{"compound": "In5GaAs6", "space_group": "P3m1, #156", "system": "neutral indium-site vacancy (site 4 of 5), 36-site supercell, all Δμ = 0 relative to the elemental phases", "method": "r²SCAN+D3(BJ)-ATM", "remark": "doubtful", "defect formation enthalpy ΔHf [eV]": 3.69}
{"compound": "Hf4ZnAlN2", "space_group": "P-6m2, #187", "system": "neutral aluminum-site vacancy, supercell of 32 atoms", "method": "PBEsol", "density of states within about 0.4 eV of the Fermi energy [states/eV per atom]": 0.434}
{"compound": "purple plague (AuAl2)", "space_group": "Fm-3m", "system": "Pb substituting for Au, 1 in 16", "method": "r2SCAN", "remark": "doubtful", "energy of substitution [eV]": 2.26}
{"compound": "Mg3HfPd4 (110) surface", "space_group": "P4/mmm, #123", "system": "slab thickness = 11.5 Å", "method": "PBEsol", "work function Φ [eV]": 4.15}
{"compound": "LaAuCuGa2", "space_group": "P4/nmm, #129", "method": "PBEsol", "wavenumber of the lowest-lying optical phonon at the Brillouin zone centre (negative if imaginary) [cm^-1]": 61.00}
{"compound": "Ti4VN4 (001) surface", "space_group": "I4/m, #87", "system": "slab thickness = 8.4 Å", "method": "HSE06", "density of states within about 0.2 eV of the Fermi energy [states/eV per atom]": 0.315}
{"compound": "Mg2Ir2Ga", "space_group": "P4/mbm, #127", "method": "PBEsol", "density of states within about 0.4 eV of the Fermi energy [states/eV per atom]": 0.231}
{"compound": "In2Ga2P3Sb", "space_group": "P1, #1", "system": "neutral indium-on-phosphorus antisite (next to 1 Ga and 3 In), supercell of 32 atoms", "method": "HSE06", "remark": "doubtful", "computed maximum gap around the Fermi energy [eV]": 0.233}
{"compound": "Ba2MgAsSb", "system": "thin (100)-oriented layer, around 10 Å in thickness, indices relative to the ordered structure's axes, outermost Ba exchanged for Ca", "method": "PBEsol+D3(BJ)", "ionisation energy [eV]": 3.43}
{"compound": "ordered Zr0.5Ti0.5Pd7", "space_group": "P4/mmm, #123", "system": "neutral palladium-site vacancy (site 5 of 5), 32-site supercell, all Δμ = 0 relative to the elemental phases", "method": "TM", "remark": "doubtful: it includes the strain energy of another functional's geometry", "defect formation enthalpy ΔHf [eV]": 2.06}
{"compound": "Pt2In3", "space_group": "P-3m1", "method": "v2-sregTM", "computed electronic band gap [eV]": 0.00}
{"compound": "Ga6Te3SeS2", "space_group": "Cm, #8", "system": "freestanding sheet, 1 monolayer", "method": "r²SCAN+D3(BJ)", "average nearest-neighbor distance [Å]": 2.451, "separation of the outermost nuclei along the surface normal [Å]": 5.364, "cell parameter a [Å]": 3.878, "lattice constant b [Å]": 22.46}